crystal & symmetry & system & method & DOS within ~0.4 eV of E$_{F}$ [states/eV per atom] \\
\hline
TaSn$_{2}$ intermetallic & I4/mcm, no. 140 & neutral Ta-on-Sn antisite defect (Ta$_{\mathrm{Sn}}$), supercell of 24 atoms & HSE06 & 0.364 \\